When In2GaScN4 in Pm (on the lattice of In2GaAlN4) is calculated with r2SCAN, the mean nearest-neighbour (NN) spacing is 1.994 angstrom and the mean bond length between the Sc site and its 4 nearest neighbours is 2.063 angstrom.
We ran TASK on ZnHgMg2Se4 in #8 and found that its calculated VBM–CBM gap is 2.25 eV.
We ran PET-OMAD-S (machine-learned potential) on NbTiN2 in #187 (under 4 GPa) and found that its volume is 9.7 Å³/atom.
We ran HSE06@PBE on Cd3ZnTe4 in Cm and found that its calculated VBM–CBM gap is 1.39 eV.
When NbW3Te8 in Pmm2 is calculated with r²SCAN+rVV10, the electronic density of states near the Fermi level (within about 0.4 eV) is 0.320 states/eV per atom.
We ran SevenNet-l3i5+D3(BJ) (machine-learned potential) on MgHg4O5 in R3m and found that its volume is 16.8 Å³/atom.
We ran revTPSS on LiCs2SbCl6 in #123 and found that its calculated VBM–CBM gap is 0.35 eV.
We ran LDA on ordered Cd0.5Hg0.5Se in #115 (-4.5% (001) biaxial strain, out-of-plane dimension fixed) (remark: without LO-TO splitting) and found that its maximum zone-center phonon frequency (no LO-TO splitting) is 227 cm-1.
We ran rSCAN on WO3 in Pm-3m (+0.5% biaxial strain in the (001) plane) and found that its strain energy is 1.222 meV per atom and its average of the two in-plane principal stresses (tension taken as positive) is 3.435 GPa.
When a freestanding sheet of ZrHf2S4Se2 (uniaxial Δa/a0 = +0.8%, with a the shortest lattice vector) is calculated with HSE06@PBE, the calculated VBM–CBM gap is 1.92 eV.
We ran LDA on platinum (Pt) (-1.2% isotropic strain within the (111) plane) and found that its DOS at EF is 1.801 states/eV per atom, its average electron speed at the Fermi level is 4.394 10⁵ m/s, its strain energy is 4.886 meV per atom and its average of the two in-plane principal stresses (tension taken as positive) is -4.773 GPa.
We ran PBE on hexagonal diamond elemental tin and found that its electronic density of states near the Fermi level (within about 0.2 eV) is 0.055 states/eV per atom.